Computed values

At the r²SCAN+rVV10 level, the reaction SnH4(g) → SnH3* + H* (dissociative adsorption) at the two atoms of the upper terrace's last dimer (bare Si and bare Si) on clean Si(001)-2×1 with rebonded SB steps (4.73 nm² cell) (remark: the steps were kept buckled, though a level form with spins is lower in some methods) shows a zero-point correction to the reaction energy (from the separated reactants to the product) of 0.08 eV.